Formula & Space group & System & Method & Remark & Computed band gap [eV] \\
\hline
(100) In$_2$STe$_2$ surface & Imm2 & film thickness 6.5 Å & DFT-HSE06 & - & 2.32 \\
Ag2InBS4 & I-4 & - & HISS & - & 2.70 \\
BaIrGe & P4/nmm & - & HISS+SOC & - & 0.00 \\
Sc2BiSbTe6 & Pm & - & HSE06+D3 & - & 1.06 \\
(100) ordered Hf$_{0.7}$Zr$_{0.3}$ surface & Immm & film thickness 9.6 Å & HSEsol & - & 0.00 \\
NbCrS$_5$ & P2$_1$/m & - & DFT-HSE06 & - & 0.00 \\
(100) ordered Cd$_{0.6}$Zn$_{0.4}$S surface & C2 & film thickness 13.4 Å & HISS & - & 2.56 \\
NiAuIn$_2$ & - & film, in (11$\bar{2}$0) orientation,, ~8 Å thick & MGGAC & - & 0.00 \\
CaPtP & P$\bar{6}$m2 & - & DFT-HSE06 & - & 0.00 \\
(100) CaCo$_2$BP surface & I4mm & film thickness 7.2 Å & DFT-HSE06 & - & 0.00 \\
(100) ordered Hg$_{0.2}$Zn$_{0.8}$S$_{0.8}$Se$_{0.2}$ surface & Imm2 & film thickness 3.9 Å & DFT-HSE06 & - & 2.99 \\
Pd2Ni3GeSi3 & Amm2 & (010) surface, 21.5 Å film & HSEsol & - & 0.00 \\
(001) V$_3$Cu$_2$ surface & I4/mmm & film thickness 6.9 Å & DFT-HSE06 & - & 0.00 \\
(010) Ta$_2$W$_2$C$_3$Si surface & C2/m & film thickness 4.6 Å & DFT-HSE06 & - & 0.00 \\
BaYZn2Ge2 & - & (11-20) film, about 8 Å thick (on the ordered crystal's own axes), with Cd for the outermost Zn & DFT-HSE06 & - & 0.00 \\
(11$\bar{2}$0) Ni$_2$Au$_3$CuSn$_6$ surface & P$\bar{3}$1m & film thickness 7.2 Å & HSE12 & - & 0.00 \\
Mg2GaPN4 & Pmn21 & - & DFT (LDA) & - & 2.66 \\
Li$_2$SOH$_2$ & Pmn2$_1$ & - & AK13 & - & 5.13 \\
Be2H3BO5 & P1 & sheet, 2 layers & HSE12s & - & 0.00 \\
SrMg$_3$La$_2$ & P4/mmm & - & DFT-HSE06 & - & 0.00 \\
(101) RbCaCl$_3$ surface & P4/mbm & film thickness 8.7 Å & DFT-HSE06 & - & 6.08 \\
(010) Y$_2$IrNi surface & Amm2 & film thickness 7.7 Å & HSE12s & - & 0.00 \\
BaMgAu$_2$Zn & - & film, in (100) orientation,, approximately 9 Å thick, with Pd on the outermost Au sites & WC & - & 0.00 \\
AgBS$_2$ & P2$_1$ & - & DFT-r2SCAN & doubtful: this method may have relaxed the cell to another structure than the given one & 1.94 \\